Computed values

Formula & System & Theory & Remark & Result \\
\hline
a-InGaZnO4 at a low density of 5.24 g/cm³ & O atom (bonded to 2 In and 1 Zn; 1.60 Å from the defect) at interstitial H (charge +1; as a hydroxyl; nearest metals Zn at 2.4 Å, In at 2.5 Å, In at 2.7 Å, In at 2.7 Å and Zn at 3.6 Å) & LAK on r2SCAN geometries & such values missed their lab check; a learned potential made the glass & oxygen-17 quadrupolar coupling C_Q 3.72 MHz \\
W(110) + 3.5 Cl nm⁻² (terrace) & etch step *WCl3 + *Cl → WCl4(g) (the W is an adatom, and takes Cl from the terrace), surface unit cell of 1.13 nm² & RPBE//r2SCAN+rVV10 & not checked against measurements; a higher saddle may lie on the way & forward activation energy 0.67 eV \\
H-terminated Si(111) & reaction SiHCl(g) + H* → SiH2Cl* (insertion in a surface bond) at a surface Si atom, 1.15 nm² surface cell & rev-vdW-DF2//r2SCAN+rVV10 & not checked against measurements & pre-reaction adsorption energy (negative = energetically favorable) -0.68 eV; E(product) − E(separated reactants) -2.31 eV \\
gaseous AlMe2(GeH3) & name: (germyl)dimethylaluminium & ωB97M-V//ωB97X-D3(BJ) & not checked against measurements & vertical IE 9.14 eV; AIE 8.29 eV; adiabatic electron affinity EA_ad 0.41 eV; VDE (anion) 1.16 eV \\
the reaction Ir(acac)3(g) + 3/2 SiH4(g) → Ir(s) + 3/2 SiH3OC(CH3)(CHC(CH3)(O))(g) + 3/2 Hacac(g) & Hacac: acetylacetone (enol), acac: acetylacetonate & r2SCAN+rVV10//rev-vdW-DF2 & this method missed its lab check, putting depositions too far uphill & ΔEel for the reaction -1.54 eV; Gibbs reaction energy at 200 °C, all gases at 1 bar each -2.24 eV; Gibbs reaction energy at 300 °C, all gases at 1 bar each -2.40 eV; Gibbs reaction energy at 400 °C, all gases at 1 bar each -2.55 eV \\
β-Si3N4(0001) with NH2 and NH coverages of 6.0 and 6.0 nm⁻² & band of the scissor of NH2 bonded to Si (2 modes per cell) at the reacting site before the step N-H* + SiMe3Cl → N-SiMe3* + HCl, 1.5 nm² supercell & PBEsol & such values missed their lab check in r2SCAN+rVV10 & ω_harm (intensity-weighted mean) 1441 cm^-1 \\
gas-phase reaction CH2CHCHCHCCH → CH2CCHCHCCH + H & - & a collision-limit estimate on PBE0-D3(BJ) with Lindemann falloff & not checked against measurements & upper-limit log10 k (k in s⁻¹) at 300 °C with 100 Pa of N2 as bath gas -17.5 \\
monoclinic P21/c phase of HfO2 with 25% of its cations replaced by Zr plane by plane in adjacent cation planes normal to a of the polar phase & Hf24Zr8O64 periodic cell, no epitaxial constraint, relaxed lattice & LDA & not checked against measurements & relative energy with respect to the ferroelectric Pca2_1 phase -46.8 meV per formula unit \\